Calculations on indium at the silicon position (site 5 of 5) in tetragonal PbGeSi₁₄ (P-42m) (1 out of 28) with GGA-PBEsol (remark: doubtful: it includes the strain energy of another functional's geometry) yield a substitution energy of 0.7 eV.

Calculations on P substituting for Te (site 1 of 4) in MoTe4Br (P-1) (1 in 16) with MACE-MPA-0+D3(BJ) (machine-learned potential) (remark: doubtful: it relaxed to a cell whose proportions differ from the given one's by over 8%) yield a substitution energy of 0.7 eV.